Computed values

| Formula | System | Theory | Remark | Result |
|---|---|---|---|---|
| amorphous InGaZnO4 quenched at 3 K/ps | Ga atom (bonded to 4 O; 3.60 Å from the defect) at an O vacancy holding one H (charge -1; as H on metal; the missing O was bonded to 3 In; nearest metals In at 1.9 Å, In at 1.9 Å, In at 2.0 Å, Zn at 2.9 Å and Ga at 3.5 Å) | LAK on r2SCAN geometries | such values missed their lab check; a learned potential made the glass; metals trap two of the electrons, and in HSE06 such forms are almost never as stable as charge +1; includes a lasting rearrangement of the glass | gallium-71 quadrupolar coupling C_Q 15.8 MHz |
| amorphous 1:3:2 indium-gallium-zinc oxide | Ga atom (with a share of the trapped electrons; neighbours O at 1.92, 1.93 and 2.01 Å; nearest metal Zn at 2.44 Å; 1.61 Å from the defect) at an O vacancy (charge 0; the missing O was bonded to 1 Ga and 3 Zn; nearest metals Zn at 1.4 Å, Ga at 1.6 Å, Zn at 2.0 Å, Zn at 2.0 Å and Ga at 3.1 Å) | LAK on r2SCAN geometries | such values missed their lab check; a learned potential made the glass; the sign means little, as η is near 1 | gallium-71 quadrupolar coupling C_Q -15.4 MHz; EFG tensor asymmetry 0.84 |
| non-crystalline Ga2O3 | Ga atom (bonded to 4 O at 1.82 to 1.90 Å) (the lower in coupling of 2 such), quenched structure 1, no defects | r2SCAN meta-GGA | such values missed their lab check; a learned potential made the glass | gallium-71 quadrupolar coupling C_Q 16.6 MHz; EFG tensor asymmetry 0.60 |
| amorphous 1:2:1 indium-gallium-zinc oxide | Ga atom (with a share of the trapped electrons; neighbours O at 1.85, 1.88 and 1.95 Å; nearest metal In at 2.53 Å; 1.6 Å from the defect) at an O vacancy holding one H (charge -1; as H on metal; the missing O was bonded to 1 In, 2 Ga and 1 Zn; nearest metals Ga at 1.6 Å, In at 1.8 Å, Ga at 2.1 Å, Zn at 2.6 Å and Zn at 3.6 Å) | HSE06 on r2SCAN geometries | such values missed their lab check; a learned potential made the glass; metals trap two of the electrons, and in HSE06 such forms are almost never as stable as charge +1; the sign means little, as η is near 1 | gallium-71 quadrupolar coupling C_Q -24.4 MHz; EFG tensor asymmetry 0.98 |
| amorphous Ga-Zn oxide (Ga:Zn = 5:1) | Ga atom (bonded to 5 O at 1.89 to 2.13 Å), defect-free, quenched sample 1 | HSE06 on r2SCAN geometries | such values missed their lab check; a learned potential made the glass | gallium-71 quadrupolar coupling C_Q -18.3 MHz |